First-principles data

We ran HSE06 on monoclinic SnSi4Ge2C (Pm) (ε_biax = +2% in the (001) plane) (remark: without LO-TO splitting) and found that its highest zone-center phonon is 749 cm-1. We ran PBEsol on PtPbBiO6 (P312) and found that its density of states within about 0.2 eV of the Fermi level is 0.360 states/eV per atom, its shear modulus (Hill average) is 42.87 GPa, its Young's modulus (Hill average) is 110.0 GPa, its elastic constant C11 is 196.7 GPa, its elastic constant C12 is 96.84 GPa and its elastic constant C13 is 56.06 GPa. We ran r²SCAN on rhombohedral EuIrGe2 (R-3m) (remark: doubtful: differences from other cells or methods may come from unequal k-meshes, smearings or other settings; without LO-TO splitting) and found that its highest zone-center phonon is 210 cm-1. When L12 Au3Cu (uniaxially strained by -1.5% along [111]) is calculated with PBEsol, the lowest optical phonon at the zone centre (negative if imaginary) is 84.62 cm⁻¹.